Computed values

Compound & Case & Theory & Remark & ¹¹⁵In C_Q [MHz] & Quadrupolar asymmetry parameter ηQ \\
\hline
underdense amorphous InGaZnO₄ of density 5.24 g/cm³ & In atom (bonded to 5 O at 2.08 to 2.30 Å), undefected host, quenched structure no. 5 & r²SCAN & such values missed their lab check, which had only other elements; a learned potential made the glass & -195 & 0.74 \\